First-principles data

Within r2SCAN+rVV10, KH₃TeO₄ (space group Pna2₁) is found to have a magnetization M of 0.0 μB/atom.